Simulation summary

Formula; Space group; Case; Functional; Result
tetragonal Ru₂ZrY; P4/mmm; isolated Sr impurity; r²SCAN; "Sr solution enthalpy 2.03 eV; dissolution energy of strontium at saturation 2.03 eV; change in crystal volume on incorporating a single strontium impurity 4.1 Å^3"
tetragonal ordered Hg₀.₄Cd₀.₄Zn₀.₂Se; I-4m2; -; HSEsol; "calculated direct band gap 0.70 eV; crystal density 6.70 g/cm^3; decomposition energy (negative if stable) 11 meV/atom"